Calculations on BaPt<sub>2</sub>As in I-42d, No. 122 with GGA-PBEsol yield a theoretical bandgap of 0.0 eV.
Calculations on CsCaSbCl<sub>6</sub> in P312, No. 149 (+1% isotropic strain within the (0001) plane) with optB88-vdW yield a V/N of 35 Å^3/atom.
With GGA-PBEsol, we obtain for Bi<sub>3</sub>NbO<sub>7</sub> in C222<sub>1</sub>, No. 20 an electron effective mass m* of 0.60 m₀.
Calculations on Mg2CuGaSe4 in Aem2 with PET-MAD-S 1.6 (machine-learned potential) yield an E<sub>form</sub> of -1.0 eV/atom.